Simulation summary

[ensemble Monte Carlo (on r²SCAN's valleys corrected by HSE06)] wurtzite InP [P6_3mc]: electron drift velocity reduction from E_peak to 2E_peak = 37 %, peak drift velocity vp of electrons = 2.38 10⁷ cm/s, E-field to attain 90% of max. electron velocity = 8.5 kV/cm, electron mobility parallel to the electric field (Monte Carlo) = 4300 cm² V⁻¹ s⁻¹, field E_peak of maximum electron drift velocity = 12 kV/cm, mean electron energy ⟨E⟩ (F = 100 kV/cm) = 0.751 eV
[ensemble Monte Carlo (on r²SCAN's valleys corrected by HSE06)] InSe2 [C2/m] (remark: with imaginary phonons left out): electron drift velocity reduction from E_peak to 2E_peak = 29 %, peak drift velocity vp of electrons = 1.00 10⁷ cm/s, E-field to attain 90% of max. electron velocity = 16 kV/cm, electron mobility parallel to the electric field (Monte Carlo) = 650 cm² V⁻¹ s⁻¹, field E_peak of maximum electron drift velocity = 21 kV/cm, mean electron energy ⟨E⟩ (F = 20 kV/cm) = 0.127 eV